HSE06 predicts that half-Heusler TiNiGe (space group F-43m) (+1.6% uniaxial strain along [111]) has a CBM effective mass of 0.64 m_0.
TM gives IrSb (space group F-43m) an E_form of 0.41 eV/atom.